compound  functional  remark  result
Si on Se's site in free-standing monolayer PdSe2 (pentagonal)  rev-vdW-DF2  a lower bound, as the guest's own compounds aren't counted; not checked against measurements  formation energy when neutral (Se-rich, with Si from diamond-structure Si) 0.52 eV; formation energy when neutral (Pd-rich, with Si from diamond-structure Si) 0.33 eV
intralayer Fe interstitial in free-standing monolayer InSe  r2SCAN+rVV10  the same atoms are lower as another defect; not checked against measurements  formation energy when neutral (from bcc Fe) 2.27 eV
(Fe_MoV_Se) pair in suspended monolayer 2H-MoSe$_{2}$  r2SCAN+rVV10  a lower bound, as the guest's own compounds aren't counted; not checked against measurements  formation energy when neutral (Mo-rich, with Fe from bcc Fe) 3.66 eV; formation energy when neutral (Se-rich, with Fe from bcc Fe) 2.64 eV
Sc substituting for S in free-standing monolayer 2H-WS$_{2}$  r2SCAN+rVV10  a lower bound, as the guest's own compounds aren't counted; not checked against measurements  formation energy when neutral (W-rich, with Sc from hcp Sc) 1.05 eV; formation energy when neutral (S-rich, with Sc from hcp Sc) 2.32 eV
CH group replacing one Se atom in a suspended 1T-HfSe$_{2}$ monolayer  rev-vdW-DF2  depends on the cell's size; not checked against measurements  formation energy when neutral (from graphite, H2 gas and solid Se) 2.49 eV
Mn adatom defect in free-standing monolayer WSe$_{2}$ (2H phase)  DFT-HSE06  a hybrid suits the metal reservoir poorly; not checked against measurements  formation energy when neutral (from α-Mn) 2.15 eV
Co adsorbed on free-standing monolayer 1T-HfS$_{2}$  rev-vdW-DF2  depends on the cell's size; not checked against measurements  formation energy when neutral (from hcp Co) 1.18 eV
CO group replacing one Se atom in a suspended 1T-PtSe$_{2}$ monolayer  r2SCAN+rVV10  depends on the cell's size; not checked against measurements  formation energy when neutral (from graphite, O2 gas and solid Se) 0.37 eV